First-principles data

Within r²SCAN, MgAuZn<sub>2</sub> [I4/mmm, tetragonal] is found to have an a of 4.025 angstrom, a cell parameter along the c axis of 7.737 angstrom, a ρ<sub>calc</sub> of 9.329 g/cc, a mean nearest-neighbour (NN) spacing of 2.791 angstrom and a smallest interatomic separation of 2.791 angstrom.
Substitutional selenium on the tellurium site in Na<sub>3</sub>TeH [P6<sub>3</sub>/mmc, hexagonal] (1 in 6) was studied in r²SCAN, where its a equals 6.604 angstrom, its cell parameter along the c axis equals 5.458 angstrom, its average bond length at the dopant site (12 nearest neighbors) equals 3.279 angstrom and its relative change in volume per atom equals -2.232 %.
Substitutional bismuth on the selenium site in fischesserite Ag<sub>3</sub>AuSe<sub>2</sub> (12.5% Bi) was studied in r²SCAN, where its a equals 10.09 angstrom, its average bond length at the dopant site (7 nearest neighbors) equals 2.914 angstrom and its relative change in volume per atom equals 1.645 %.
Within r²SCAN, substitutional zinc on the nickel site in Na<sub>2</sub>NiH<sub>4</sub> [I4/mmm, tetragonal] (1 in 9) is found to have an a of 3.465 angstrom, a cell parameter along the c axis of 11.38 angstrom, an average bond length at the dopant site (6 nearest neighbors) of 1.847 angstrom and a relative change in volume per atom of 1.712 %.
Within r²SCAN, Ge substituting for Al in Ti2MnPt2CuAl2 [P-4m2] (1 in 8) is found to have an a of 4.282 angstrom, a cell parameter along the c axis of 6.100 angstrom, an average bond length at the dopant site (8 nearest neighbors) of 2.652 angstrom and a relative change in volume per atom of 0.173 %.
VSn<sub>3</sub>SSe<sub>7</sub> [Cm, monoclinic] was studied in rVV10, where its a equals 13.55 angstrom, its lattice parameter b equals 3.797 angstrom, its cell parameter along the c axis equals 13.50 angstrom, its ρ<sub>calc</sub> equals 5.412 g/cc, its mean nearest-neighbour (NN) spacing equals 2.634 angstrom and its cell angle beta (conventional cell) equals 118.8 degrees.
In<sub>5</sub>SnSb<sub>3</sub>Te [P1, triclinic] was studied in r²SCAN, where its a equals 6.595 angstrom, its lattice parameter b equals 8.061 angstrom and its cell parameter along the c axis equals 8.074 angstrom.
Substitutional germanium on the antimony site in RbSbF<sub>3</sub>Br [P-1, triclinic] (1 in 6) was studied in HSE06, where its a equals 4.660 angstrom, its lattice parameter b equals 7.753 angstrom, its cell parameter along the c axis equals 8.970 angstrom, its average bond length at the dopant site (3 nearest neighbors) equals 1.800 angstrom and its relative change in volume per atom equals -0.431 %.
Within r²SCAN, Mg<sub>3</sub>Cu<sub>2</sub>Zn<sub>2</sub>P<sub>4</sub> [P-3m1, trigonal] is found to have an a of 3.910 angstrom and a cell parameter along the c axis of 13.52 angstrom.
Within r²SCAN, NbB2 [P-3m1] is found to have an a of 3.101 angstrom and a cell parameter along the c axis of 3.325 angstrom.
Within HSE06, Li2MgZnN2 [R3m] is found to have an a of 3.473 angstrom, a cell parameter along the c axis of 16.98 angstrom, a ρ<sub>calc</sub> of 3.695 g/cc, a mean nearest-neighbour (NN) spacing of 2.093 angstrom and a smallest interatomic separation of 2.067 angstrom.
Substitutional barium on the strontium site in Sr<sub>2</sub>SnO<sub>4</sub> [Cmce, orthorhombic] (1 in 8) was studied in r²SCAN, where its a equals 5.741 angstrom, its lattice parameter b equals 12.65 angstrom, its cell parameter along the c axis equals 5.808 angstrom, its average bond length at the dopant site (8 nearest neighbors) equals 2.798 angstrom and its relative change in volume per atom equals 1.345 %.